TiNbO4 in P21, no. 4 by r²SCAN → density of states within about 0.4 eV of the Fermi energy 0.275 states/eV per atom, spin polarization near E_F 61.88 %, maximum local spin moment 0.753 μB